First-principles data

rhombohedral ordered SnSe₁.₅S₀.₅ (R3̄m) / r²SCAN (remark: doubtful) / harmonic mean of the directional hole effective masses 0.704 mₑ
beta-Si3N4 (P63/m), -2% biaxial strain in the (10-10) plane / GFN1-xTB (tight binding) / harmonic mean of the directional hole effective masses 1.726 mₑ / ΔE vs. the undeformed cell 10.06 meV per atom / mean in-plane stress σ∥ (positive = tensile) -7.236 GPa